Calculated properties

CsCl-type CaHg (Pm-3m) / r²SCAN (remark: doubtful) / electronic density of states near the Fermi level (within about 0.2 eV) 0.604 states/eV per atom / avg. Fermi velocity vF 7.674 10⁵ m/s
VSSe (#187), -1% biaxial strain in the (0001) plane / GGA-PBE / electronic density of states near the Fermi level (within about 0.2 eV) 0.602 states/eV per atom / spin polarisation of the electronic states near the Fermi level -17.78 % / largest atomic spin magnetic moment 0.568 μ_B
Nb (Im-3m) / GGA-PBE / electronic density of states near the Fermi level (within about 0.2 eV) 1.548 states/eV per atom / avg. Fermi velocity vF 5.508 10⁵ m/s
InAg (#123), +1% biaxial strain in the (100) plane / r2SCAN+D3(BJ) / electronic density of states near the Fermi level (within about 0.2 eV) 0.314 states/eV per atom / avg. Fermi velocity vF 12.37 10⁵ m/s
L12 Au3Ag (#221) / BLYP / electronic density of states near the Fermi level (within about 0.2 eV) 0.299 states/eV per atom / avg. Fermi velocity vF 10.42 10⁵ m/s
Cd3B2Si3C2 (#187) / GGA-PBE / electronic density of states near the Fermi level (within about 0.2 eV) 0.257 states/eV per atom
AgAsO2 (#99), on the lattice of AgSbO2 / LDA (remark: doubtful) / electronic density of states near the Fermi level (within about 0.2 eV) 0.193 states/eV per atom
D019 SnTi3, +4.5% shear strain between [11-20] and [0001] / GGA-PBEsol / electronic density of states near the Fermi level (within about 0.2 eV) 1.031 states/eV per atom / total energy per atom referenced to zero strain 2.571 meV atom⁻¹ / τ 1.159 GPa
cubic Laves phase Al2Sc, -1.5% uniaxial strain along [111] / GGA-PBE / electronic density of states near the Fermi level (within about 0.2 eV) 0.607 states/eV per atom / total energy per atom referenced to zero strain 2.070 meV atom⁻¹ / uniaxial normal stress (compression negative) -2.457 GPa
Ag5PdSn2 (Pmm2) / vdW-DF / electronic density of states near the Fermi level (within about 0.2 eV) 0.301 states/eV per atom
InAgSi (#107) / GGA-PBEsol / electronic density of states near the Fermi level (within about 0.2 eV) 0.405 states/eV per atom / avg. Fermi velocity vF 10.46 10⁵ m/s
Cu3Au-type Cu3Pd / LDA / electronic density of states near the Fermi level (within about 0.2 eV) 0.353 states/eV per atom
V2CoSe4 (#12), +1% uniaxial strain along [100] / GGA-PBEsol / electronic density of states near the Fermi level (within about 0.2 eV) 0.757 states/eV per atom / total energy per atom referenced to zero strain 0.857 meV atom⁻¹ / uniaxial normal stress (compression negative) 1.628 GPa
InTiZrN (#187), -0.75% biaxial strain in the (0001) plane / GGA-PBE / electronic density of states near the Fermi level (within about 0.2 eV) 0.489 states/eV per atom / total energy per atom referenced to zero strain 1.361 meV atom⁻¹ / average in-plane normal stress (+ tensile, − compressive) -1.880 GPa
hcp Ru (P63/mmc) / rev-vdW-DF2 / electronic density of states near the Fermi level (within about 0.2 eV) 0.824 states/eV per atom / avg. Fermi velocity vF 6.410 10⁵ m/s
Hf3BC2 (#139) / rev-vdW-DF2 / electronic density of states near the Fermi level (within about 0.2 eV) 0.272 states/eV per atom
CdCu (#221), +1% biaxial strain in the (001) plane / r²SCAN / electronic density of states near the Fermi level (within about 0.2 eV) 0.249 states/eV per atom / avg. Fermi velocity vF 14.55 10⁵ m/s / average in-plane normal stress (+ tensile, − compressive) 0.659 GPa
ordered Ta0.5Nb0.5N (#156) / LDA / electronic density of states near the Fermi level (within about 0.2 eV) 0.251 states/eV per atom
ordered Ta0.5Nb0.5Cr2 (#216), +2% biaxial strain in the (001) plane / LDA / electronic density of states near the Fermi level (within about 0.2 eV) 1.029 states/eV per atom
palladium ditelluride (#164), +1.2% biaxial strain in the (0001) plane / GGA-PBEsol / electronic density of states near the Fermi level (within about 0.2 eV) 0.483 states/eV per atom / avg. Fermi velocity vF 6.546 10⁵ m/s / total energy per atom referenced to zero strain 2.576 meV atom⁻¹ / average in-plane normal stress (+ tensile, − compressive) 1.447 GPa
LaC6 (#221), on the lattice of LaB6 / r2SCAN+rVV10 (remark: doubtful) / electronic density of states near the Fermi level (within about 0.2 eV) 0.366 states/eV per atom
NbW7 (#115), +1.6% uniaxial strain along [100], other dimensions held / GGA-PBE (remark: doubtful) / electronic density of states near the Fermi level (within about 0.2 eV) 0.453 states/eV per atom
AgCaGe (#189), +1.5% biaxial strain in the (0001) plane / GGA-PBEsol / electronic density of states near the Fermi level (within about 0.2 eV) 0.571 states/eV per atom / total energy per atom referenced to zero strain 2.856 meV atom⁻¹ / average in-plane normal stress (+ tensile, − compressive) 1.492 GPa
AlB2-type titanium diboride (#191) / LDA / electronic density of states near the Fermi level (within about 0.2 eV) 0.121 states/eV per atom
NbHf2N3 (#164), +1.5% uniaxial strain along [0001] / r2SCAN+rVV10 / electronic density of states near the Fermi level (within about 0.2 eV) 0.310 states/eV per atom
NiFeMn2 (#99), +3% uniaxial strain along [100] / GGA-PBEsol (remark: doubtful) / electronic density of states near the Fermi level (within about 0.2 eV) 1.140 states/eV per atom / avg. Fermi velocity vF 2.974 10⁵ m/s / spin polarisation of the electronic states near the Fermi level 17.93 % / largest atomic spin magnetic moment 1.833 μ_B / total energy per atom referenced to zero strain 9.543 meV atom⁻¹ / uniaxial normal stress (compression negative) 9.318 GPa
Ta2TiSi6 (C222), -3% uniaxial strain along [010], other dimensions held / GGA-PBE / electronic density of states near the Fermi level (within about 0.2 eV) 0.224 states/eV per atom
SnCoFeMn (#216) / GGA-PBEsol / electronic density of states near the Fermi level (within about 0.2 eV) 0.804 states/eV per atom / avg. Fermi velocity vF 1.631 10⁵ m/s / spin polarisation of the electronic states near the Fermi level 70.47 % / largest atomic spin magnetic moment 2.731 μ_B
ordered Ta0.5Nb0.5Al3 (#123), +0.5% biaxial strain in the (001) plane / TPSS / electronic density of states near the Fermi level (within about 0.2 eV) 0.131 states/eV per atom
ZrFe2Si2 (#139), +1.2% biaxial strain in the (001) plane / rev-vdW-DF2 / electronic density of states near the Fermi level (within about 0.2 eV) 0.622 states/eV per atom / average in-plane normal stress (+ tensile, − compressive) 3.180 GPa
Sn2AuPd2Cu (#164), at 7.5 GPa / r²SCAN / electronic density of states near the Fermi level (within about 0.2 eV) 0.239 states/eV per atom
titanium monosilicide (#65), +2% uniaxial strain along [001] / SCAN / electronic density of states near the Fermi level (within about 0.2 eV) 0.499 states/eV per atom / avg. Fermi velocity vF 5.051 10⁵ m/s